DFT results

[DFT (r2SCAN)] tetragonal MnFe₂Co (I4/mmm, No. 139): ΔHf = 0.0 eV/atom
[DFT (r2SCAN)] tetragonal LaRhGeF (P4/nmm, No. 129): ΔHf = -2.1 eV/atom
[DFT (r2SCAN)] LaY2Sc2 (P4/mbm): ΔHf = 0.1 eV/atom
[DFT (r2SCAN)] orthorhombic CaCo₂Si₃ (Cmcm, No. 63): ΔHf = -0.5 eV/atom
[r2SCAN+rVV10] hexagonal Cs₃K₃Te₂Se₄ (P-62m, No. 189): ΔHf = -1.1 eV/atom
[r2SCAN+rVV10] K3IrCl7 (Cm): ΔHf = -1.5 eV/atom
[DFT (r2SCAN)] Ca4Cu3Ga (Pmm2): ΔHf = -0.2 eV/atom
[DFT (r2SCAN)] tetragonal CaRhGeSi₂ (I4mm, No. 107): ΔHf = -0.6 eV/atom
[DFT (r2SCAN)] tetragonal Hf₃Ge₂ (P4/mbm, No. 127): ΔHf = -0.8 eV/atom
[DFT (r2SCAN)] La2Rh3 (Cmce): ΔHf = -0.7 eV/atom
[DFT (r2SCAN)] tetragonal Sc₄Rh₃Au (P4/mmm, No. 123): ΔHf = -1.0 eV/atom
[r2SCAN+rVV10] triclinic Si₂C₃H₆Cl₄ (P-1, No. 2): ΔHf = -0.7 eV/atom
[DFT (r2SCAN)] tetragonal MnNiPt₆ (P4/mmm, No. 123): ΔHf = -0.3 eV/atom
[DFT (r2SCAN)] monoclinic Y₂PdPt (P2₁/m, No. 11): ΔHf = -1.1 eV/atom
[DFT (r2SCAN)] Sr2AlSnS5 (Cmc21): ΔHf = -1.6 eV/atom
[r2SCAN+rVV10] monoclinic K₃ErBi₂S₆ (C2/m, No. 12): ΔHf = -1.4 eV/atom
[r2SCAN+rVV10] KGd2CuSe4 (Cmcm): ΔHf = -1.7 eV/atom
[DFT (r2SCAN)] cubic TaNbZn₄ (F-43m, No. 216): ΔHf = -0.2 eV/atom
[DFT (r2SCAN)] orthorhombic Y₂RhIrSi₄ (Amm2, No. 38): ΔHf = -1.0 eV/atom
[DFT (r2SCAN)] tetragonal LaAuAs₂ (P4/nmm, No. 129): ΔHf = -0.9 eV/atom
[r2SCAN+rVV10] Ag4SnTe5 (I4/m): ΔHf = -0.1 eV/atom
[r2SCAN+rVV10] triclinic C₁₃H₁₇NO₄ (P-1, No. 2): ΔHf = -0.3 eV/atom
[DFT (r2SCAN)] Sr2PdIn7 (P-4m2): ΔHf = -0.5 eV/atom
[r2SCAN+rVV10] RbTlSnTe2 (C2/m): ΔHf = -0.6 eV/atom